Calculated properties

Within ωB97X-D3(BJ), the transition state for the gas-phase ligand-exchange reaction SiH₃OCH₃ + AlH₃ → SiH₄ + AlH₂(CH₃O) (on the singlet surface) is found to have a magnitude of the imaginary vibrational frequency of 217 cm⁻¹, a d(Si–Al) of the additional bond between the reactants of 2.76 Å, a Si–Al Mayer BO (additional inter-reactant bond) of 0.21 and a Hirshfeld charge of the first reactant fragment of -0.02 e.
Within r2SCAN+rVV10, polar orthorhombic (Pca21) ZrO2 ((011) film at -1% biaxial strain, uniform polarization reversal with the polar and spacer layers swapping roles) is found to have a VTS per cation of 33.70 Å^3 and a theoretical energy gap (at the transition state) of 4.70 eV.
Within r2SCAN+rVV10, a lone Y ad-atom directly on MgO(100), with no layer in between is found to have a shortest distance to an O atom at the transition state of the lowest-barrier hop of 2.58 Å, a height above the topmost atom of the clean surface at the saddle point of the lowest-barrier hop of 2.31 Å, a q_Bader at the saddle point of the easiest hop of 0.19 e and an absolute Hirshfeld spin moment of the adatom at the saddle point of the easiest hop of 0.77 Bohr magnetons.
An O atom (bonded to 1 In and 3 Zn; 3.39 Å from the defect) at interstitial H (charge +1; as a hydroxyl; nearest metals In at 2.6 Å, Zn at 2.6 Å, In at 2.6 Å, In at 2.7 Å and In at 3.2 Å) in amorphous In-Zn oxide (In:Zn = 1:1) was studied in HSE06 on r2SCAN geometries (remark: such values missed their lab check; a learned potential made the glass; the sign means little, as η is near 1), where its ¹⁷O quadrupole coupling constant (C_Q) equals -2.43 MHz.
Within ωB97X-D3(BJ), the product complex of the gas-phase abstraction Cu(iPr-amd) + O → Cu(CH3CH(CH3)NC(CH3)NC(CH3)CH3) + OH (triplet; iPr-amd: N,N'-diisopropylacetamidinate) is found to have a r_C–H (bond cleaved in the reaction) of 4.59 Å, a MBO(C–H) for the bond broken during the reaction of 0.00, an O-H internuclear distance for the bond formed in going from reactants to products of 0.96 Å and a Mayer bond order for the oxygen–hydrogen bond established in the course of the reaction of 0.95.
The reaction BCl3(g) → BCl2* + Cl* (dissociative adsorption) at the two atoms of the upper terrace's last dimer (bare Si and bare Si) on otherwise H-covered Si(001)-2×1 with rebonded SB steps (4.73 nm² cell) was studied in r2SCAN+rVV10 (remark: this method missed its lab check on barriers; a bare dimer is flat rather than buckled in some state; a barrierless path may exist), where its forward reaction barrier from the adsorbed state equals 0.02 eV, its ΔETS with reactants at infinite separation as reference equals -0.30 eV, its Ea,rev equals 2.04 eV and its Ea,overall (largest energy increase from any state to a later one) equals 0.02 eV.
Within harmonic transition-state theory on RPBE//rev-vdW-DF2, the reaction Rh(EtCp)(cod)* → Rh(EtCp)* + cod* on Rh(211) (cod: 1,5-cyclooctadiene) (remark: an adsorbate's ring lies on the surface, and has nearly left its metal; the barrier may be far too high, as the path may not begin at the reactant's lowest pose; DFT didn't follow the whole path; the reactant is unbound in this method, so this means little) is found to have a log10(kf/s⁻¹) at 200 °C of 8.4, a log10(kf/s⁻¹) at 300 °C of 9.1 and a log10(kf/s⁻¹) at 400 °C of 9.6.
A vacancy on the N sublattice paired with S replacing N in 2H-aluminium nitride (charge +1, spin 1/2, about C1 symmetry, nucleus: Al with 4 N at 1.88 to 1.89 Å, 6.02 Å from the atom with the most spin) was studied in hybrid DFT (HSE06) (remark: the isotropic part lacks core polarization), where its smallest-magnitude principal component of A(²⁷Al) equals 13.2 MHz, its intermediate-magnitude principal value of the ²⁷Al hyperfine tensor equals 13.4 MHz and its largest-magnitude principal value of the ²⁷Al hyperfine tensor equals 17.4 MHz.
N on O's site in amorphous Ga-Zn oxide (Ga:Zn = 2:1) (at an O site originally bonded to Ga at 1.82 Å, Ga at 1.95 Å, Zn at 1.98 Å) was studied in HISS (remark: a learned potential made the glass; not checked against measurements, and a related check on crystals missed; one site in one model), where its (-/+) transition level below the conduction band equals 1.36 eV and its (-/+) transition level above the valence band equals 2.76 eV.
A Zn atom (bonded to 4 O at 1.92 to 2.13 Å) in amorphous Ga-Zn oxide (Ga:Zn = 1:5) (defect-free, quenched sample 4) was studied in LAK on r2SCAN geometries (remark: such values missed their lab check; a learned potential made the glass), where its ⁶⁷Zn NQCC (C_Q) equals 21.2 MHz.
Within RPBE-D3//r2SCAN+rVV10, Mo(CO)₆ on an unpassivated rutile SnO₂(110) surface (molecular adsorption, coverage 0.78 nm⁻²) (remark: not checked against measurements; depends on the slab's thickness) is found to have an adsorption energy (negative if bound) of -0.60 eV.
Within HSE06 on r2SCAN geometries, an O atom (bonded to 1 In and 2 Ga; 2.75 Å from the defect) at interstitial H (charge -1; as H on metal; nearest metals Ga at 1.5 Å, Ga at 2.6 Å, Ga at 2.9 Å, In at 2.9 Å and Ga at 3.0 Å) in a-In-Ga-O (cation ratio In:Ga = 1:1) (remark: such values missed their lab check; a learned potential made the glass; usually not the lowest form at this charge; includes a lasting rearrangement of the glass) is found to have a ¹⁷O quadrupole coupling constant (C_Q) of 6.26 MHz.